Computed values

- amorphous SiO2 with 4.1 OH per nm², reaction [C4H7O2]* + Mo(CO)6 → [C4H7O2]Mo(CO)5* + CO at a full inhibitor layer of butanoic acid (bound by nPrCOOH + OH* → C4H7O2* + H2O; 3.4 per nm²), 1.45 nm² cell, gas at 10 Pa: transition-state theory on ωB97M-V//r²SCAN+rVV10 (remark: not checked against measurements; an unconfirmed saddle; one patch of a glass that a learned potential made; the separated products may be too high; the slab has a lower form; with estimated vibrations) log10 of net reaction events per site per second at 150 °C, disregarding competing reactions -4.5, log10 of net reaction events per site per second at 250 °C, disregarding competing reactions -3.6, log10 of net reaction events per site per second at 350 °C, disregarding competing reactions -2.9